Simulation summary

HSE06 on r2SCAN geometries predicts that an O atom (bonded to 3 Ga at 1.79 to 1.93 Å) in a-GaZnO (Ga:Zn = 5:1) (quenched sample no. 6, free of defects) (remark: such values missed their lab check; a learned potential made the glass) has a ¹⁷O QCC (C_Q) of 4.77 MHz. transition-state theory with Eckart tunneling on PBE0-D3(BJ)//ωB97X-D3(BJ) predicts that the ligand-exchange pathway from BBr(CH₃)₂ + Al(CH₃)₃ to B(CH₃)₃ + Al(CH₃)₂Br in the gas phase (remark: not checked against measurements; overstated, as the saddle lies below the reactants) has a log10 k_HPL at 100 °C (k in cm³/molecule/s) of -12.7, a log10 k_HPL at 200 °C (k in cm³/molecule/s) of -13.2, a log10 k_HPL at 300 °C (k in cm³/molecule/s) of -13.5 and a log10 k_HPL at 400 °C (k in cm³/molecule/s) of -13.7.